DFT results

gaseous Sc(OH)2⁻, singlet, anion of: dihydroxoscandium by PBE0-D3(BJ)//ωB97X-D3(BJ) -> ΔE_elec(triplet − singlet) 0.45 eV
monoclinic HfZrO₄ in P2₁, No. 4, phosphorus-on-hafnium substitution, ordered alloy, elemental reference states for all atomic chemical potentials by rev-vdW-DF2 with HSE06 band edges (remark: not checked against measurements) -> formation energy ΔE_f with the Fermi level at the center of the bandgap 6.88 eV, most stable charge state with the Fermi level at midgap 1 e
clean molybdenum (110) surface, ordered monolayer of the thiol C12H23F3S (R-SH → RS* + ½ H2, R = 12,12,12-trifluorododecyl), Γ = 4.09 molecules nm⁻², 2/cell by BEEF-vdW on rev-vdW-DF2 geometries (remark: not checked against measurements) -> energy change per molecule on reaction of the gas with the uncoated surface (negative if energy is released) -3.01 eV, work function of the bare surface 4.80 eV
the gas-phase dissociative ionization e⁻ + AlMe2(iBu) → AlMe(iBu) + CH3⁺ + 2 e⁻ by PBE0-D3(BJ)//ωB97X-D3(BJ) (remark: not checked against measurements) -> thermodynamic threshold (T = 0 K) 13.36 eV
Sb_i in amorphous Si₂N₂O, charge state 0, ground-state site in each structural model, averaged over models by r2SCAN+rVV10 on r2SCAN geometries (remark: not checked against measurements; a learned potential made the glass; the guest binds to a flaw of the glass in some cells; the glass settled further in some cells) -> insertion energy relative to bulk Sb 2.34 eV, solution energy relative to an isolated Sb atom -0.45 eV
monoclinic HfO₂, molybdenum interstitial, total magnetic moment 1 μB for q = +3 and 2 μB for q = +2, metastable configuration at q = +3 by r2SCAN meta-GGA (remark: such values missed their lab check) -> E_rel (q = +3, from the q = +2 geometry) 0.89 eV, S_HR in charge state +3, from the geometry of charge state +2 19, effective phonon energy ħΩ in charge state +3, along the +3/+2 configuration coordinate 38 meV, E_rel (q = +2, from the q = +3 geometry) 0.89 eV, S_HR in charge state +2, from the geometry of charge state +3 20, effective phonon energy ħΩ in charge state +2, along the +3/+2 configuration coordinate 37 meV
corundum-type Ga₂O₃, lead-on-gallium substitution by DD-RSH-CAM (remark: spin-orbit coupling matters here, and is left out; the host's gap may be too wide; this method missed its lab check) -> (+/-) thermodynamic transition level above the valence band edge 4.53 eV, (+/-) thermodynamic transition level below the conduction band edge 1.37 eV
TiO₂ with a rutile-type crystal structure, (101) film strained 25% of the way to the lattice of RuO2, space group P21/c, the ideal rutile cell's axes by DFT (PBEsol) (remark: the same calculation in r2SCAN+rVV10 missed its lab check; its symmetry isn't settled; r2SCAN+rVV10 missed a lab check of how strain shifts anatase's soft mode; undoped rutile TiO2 comes out much too soft) -> soft-mode wavenumber along a 68 cm-1, soft-mode frequency (E ∥ b) 99 cm-1, soft phonon frequency for polarization along c 68 cm-1, fractional soft-mode contribution to ε_ion along a 0.12, soft-mode dielectric strength normalised to the sum over all polar phonons (E ∥ b) 0.97, soft-mode fraction of the ionic dielectric tensor component ε_ion,cc 0.96
wurtzite AlN co-doped with Mg (8.33% of cation sites) and Zr (8.33% of cation sites), (0001) film, in-plane biaxial strain +2%, a single quasi-random Al₄₀Mg₄Zr₄N₄₈ configuration by r2SCAN+rVV10 (remark: this method missed its lab check) -> square of the thickness-mode electromechanical coupling factor k_t 18.6 %
vacuum-separated ZrO₂ (1̄11) slab containing 6 cation layers and constructed from the monoclinic structure (space group P21/c), bare, doped with 1 La for Zr and 1 interstitial H per 44 Å² cell, dopants in the middle layers by one-shot HSE06 on r2SCAN+rVV10 orbitals and geometries (remark: not checked against measurements) -> energy of solution of hexagonal La₂O₃ with uptake of H₂O and formation of monoclinic ZrO₂ 0.927 eV per La
surface decomposition of TaHCl₄* to TaCl₄* + H* on the Al termination of Al₃Ta(110) by harmonic transition-state theory on rev-vdW-DF2 (remark: this method missed its lab check on barriers) -> log10(k_f/s⁻¹) at 200 °C 9.6, log10(k_f/s⁻¹) at 300 °C 10.2, log10(k_f/s⁻¹) at 400 °C 10.6
surface reaction CH₃C(CH₂)OH* → CH₃C(CH)OH* + H* on the Si-terminated MnP-type RhSi(011) surface (axes b < a < c) by r2SCAN+rVV10//rev-vdW-DF2 (remark: the same calculation in rev-vdW-DF2 missed its lab check) -> forward activation barrier from the adsorbed reactant 0.73 eV, transition-state energy referenced to the vapour-phase reactant -0.55 eV
Cs on free-standing graphene with a 21.8° tilt GB (5-7 defects) by r2SCAN+rVV10 (remark: not checked against measurements; assumes that the spin changes freely) -> out-of-plane migration barrier through the layer from the landing site 16.08 eV
Si-I, substitutional manganese dopant, charge -2, spin 5/2, about Td symmetry, nucleus: Si with 4 Si at 2.33 to 2.36 Å, 3.87 Å from the atom with the most spin, mean of 12 alike by DD-PBE0 on HSE06 geometries (remark: rough, as it's sensitive to the k-mesh; the isotropic part lacks core polarization) -> Fermi-contact hyperfine coupling a for silicon-29 -4.97 MHz, anisotropic HF interaction constant b for ²⁹Si (defined by A∥ = a + 2b) -0.41 MHz
B_W in a-WN, average over sites by r2SCAN meta-GGA (remark: not checked against measurements; a learned potential made the glass) -> E_f of the substitutional defect relative to bulk B and bulk W 0.32 eV
wurtzite-structure Ga₀.₇₅Sc₀.₂₅N with 16.7% of its cation sites occupied by B, cell and ions relaxed to zero stress, single Ga₂₈Sc₁₂B₈N₄₈ SQS cell by DFT (PBEsol) (remark: not checked against measurements) -> square of the thickness-mode electromechanical coupling factor k_t 6.1 %